Rb3Ge2Cl7 (I4/mmm) by r2SCAN+rVV10 => ⟨q_Bader⟩(Rb) 0.88 e, ⟨q_Bader⟩(Ge) 1.17 e, ⟨q_Bader⟩(Cl) -0.71 e
In8Pd3Mg4 (P-4m2) by r²SCAN => ⟨q_Bader⟩(Mg) 1.53 e, ⟨q_Bader⟩(Pd) -1.36 e, ⟨q_Bader⟩(In) -0.26 e
KSbBr6 (P42/m) by r2SCAN+rVV10 => ⟨q_Bader⟩(K) 0.85 e, ⟨q_Bader⟩(Sb) 1.83 e, ⟨q_Bader⟩(Br) -0.45 e
Tl2CdBr8 (C2/m) by r2SCAN+rVV10 => ⟨q_Bader⟩(Tl) 1.08 e, ⟨q_Bader⟩(Cd) 1.08 e, ⟨q_Bader⟩(Br) -0.40 e
PaSr2N3 (Fddd) by r²SCAN => ⟨q_Bader⟩(Sr) 1.44 e, ⟨q_Bader⟩(Pa) 2.48 e, ⟨q_Bader⟩(N) -1.78 e
Tl3LiBr4 (Pmn21) by r2SCAN+rVV10 => ⟨q_Bader⟩(Li) 0.90 e, ⟨q_Bader⟩(Tl) 0.66 e, ⟨q_Bader⟩(Br) -0.72 e
CdAg3Cl8 (C2/m) by r2SCAN+rVV10 => ⟨q_Bader⟩(Ag) 0.84 e, ⟨q_Bader⟩(Cd) 1.21 e, ⟨q_Bader⟩(Cl) -0.46 e
Zn8Au3Cu3 (P-1) by r²SCAN => ⟨q_Bader⟩(Cu) -0.01 e, ⟨q_Bader⟩(Au) -0.66 e, ⟨q_Bader⟩(Zn) 0.25 e
Co3Ti4Zr2C3 (C2/c) by r²SCAN => ⟨q_Bader⟩(Zr) 1.70 e, ⟨q_Bader⟩(Ti) 1.48 e, ⟨q_Bader⟩(Co) -1.08 e, ⟨q_Bader⟩(C) -2.03 e
VLiK2Cl6 (Fm-3m) by r2SCAN+U => ⟨q_Bader⟩(K) 0.89 e, ⟨q_Bader⟩(Li) 0.92 e, ⟨q_Bader⟩(V) 1.80 e, ⟨q_Bader⟩(Cl) -0.75 e
TaLaCa2O6 (Pc) by r²SCAN => ⟨q_Bader⟩(Ca) 1.59 e, ⟨q_Bader⟩(La) 2.14 e, ⟨q_Bader⟩(Ta) 2.99 e, ⟨q_Bader⟩(O) -1.38 e
Hg(HF2)2 (Fddd) by r²SCAN => ⟨q_Bader⟩(Hg) 1.44 e, ⟨q_Bader⟩(H) 0.74 e, ⟨q_Bader⟩(F) -0.73 e
La3Cu2In3 (C2/m) by r²SCAN => ⟨q_Bader⟩(La) 1.27 e, ⟨q_Bader⟩(Cu) -0.72 e, ⟨q_Bader⟩(In) -0.79 e
struvite-type RbMgAsO4·6H2O by r2SCAN+rVV10 => ⟨q_Bader⟩(Rb) 0.90 e, ⟨q_Bader⟩(Mg) 1.78 e, ⟨q_Bader⟩(H) 0.64 e, ⟨q_Bader⟩(As) 2.80 e, ⟨q_Bader⟩(O) -1.32 e
TcTlNaBr6 (P-31c) by r2SCAN+rVV10 => ⟨q_Bader⟩(Na) 0.87 e, ⟨q_Bader⟩(Tl) 0.73 e, ⟨q_Bader⟩(Tc) 1.44 e, ⟨q_Bader⟩(Br) -0.51 e
CsK2MoS4 (Fmm2) by r2SCAN+rVV10 => ⟨q_Bader⟩(Cs) 0.79 e, ⟨q_Bader⟩(K) 0.82 e, ⟨q_Bader⟩(Mo) 1.55 e, ⟨q_Bader⟩(S) -1.00 e
WN (Pnma) by r²SCAN => ⟨q_Bader⟩(W) 1.56 e, ⟨q_Bader⟩(N) -1.56 e
ScPt (Pnma) by r²SCAN => ⟨q_Bader⟩(Sc) 1.66 e, ⟨q_Bader⟩(Pt) -1.66 e
V2MnTeO7 (P-1) by r2SCAN+U => ⟨q_Bader⟩(Mn) 1.64 e, ⟨q_Bader⟩(V) 2.15 e, ⟨q_Bader⟩(Te) 2.38 e, ⟨q_Bader⟩(O) -1.19 e
SrLi2P2O7 (R32) by r²SCAN => ⟨q_Bader⟩(Li) 0.91 e, ⟨q_Bader⟩(Sr) 1.71 e, ⟨q_Bader⟩(P) 3.89 e, ⟨q_Bader⟩(O) -1.62 e
ScPdPtSn (F-43m) by r²SCAN => ⟨q_Bader⟩(Sc) 1.66 e, ⟨q_Bader⟩(Pd) -0.72 e, ⟨q_Bader⟩(Pt) -1.39 e, ⟨q_Bader⟩(Sn) 0.46 e
Fe2TlCsI8 (P-3) by r2SCAN+U+rVV10 => ⟨q_Bader⟩(Cs) 0.87 e, ⟨q_Bader⟩(Tl) 0.61 e, ⟨q_Bader⟩(Fe) 1.13 e, ⟨q_Bader⟩(I) -0.47 e
Ga2Ca3Si2 (Immm) by r²SCAN => ⟨q_Bader⟩(Ca) 1.37 e, ⟨q_Bader⟩(Ga) -0.64 e, ⟨q_Bader⟩(Si) -1.42 e
Ru2La3Si4 (C2/m) by r²SCAN => ⟨q_Bader⟩(La) 1.41 e, ⟨q_Bader⟩(Ru) -1.18 e, ⟨q_Bader⟩(Si) -0.47 e
Pt4Rh3Cr2 (C2/m) by r²SCAN => ⟨q_Bader⟩(Cr) 1.12 e, ⟨q_Bader⟩(Rh) -0.08 e, ⟨q_Bader⟩(Pt) -0.50 e
Rb2TeBr4F2 (C2/m) by r2SCAN+rVV10 => ⟨q_Bader⟩(Rb) 0.87 e, ⟨q_Bader⟩(Te) 1.94 e, ⟨q_Bader⟩(Br) -0.54 e, ⟨q_Bader⟩(F) -0.76 e
ZnLa3N (Pm-3m) by r2SCAN+rVV10 => ⟨q_Bader⟩(La) 1.16 e, ⟨q_Bader⟩(Zn) -1.63 e, ⟨q_Bader⟩(N) -1.86 e
Mg24Sr5 (I-43m) by r²SCAN => ⟨q_Bader⟩(Sr) 1.15 e, ⟨q_Bader⟩(Mg) -0.17 e
NaMg3Al6Si6O18(BO3)3(OH)4 (R3m) by r²SCAN => ⟨q_Bader⟩(O) -1.66 e
AuZrGe2 (P4/nmm) by r²SCAN => ⟨q_Bader⟩(Zr) 1.54 e, ⟨q_Bader⟩(Au) -0.52 e, ⟨q_Bader⟩(Ge) -0.51 e
YbRu2Ge2 (I4/mmm) by r²SCAN => ⟨q_Bader⟩(Yb) 1.54 e, ⟨q_Bader⟩(Ru) -0.61 e, ⟨q_Bader⟩(Ge) -0.17 e
Ga4Mg (I4/mmm) by r²SCAN => ⟨q_Bader⟩(Mg) 1.44 e, ⟨q_Bader⟩(Ga) -0.36 e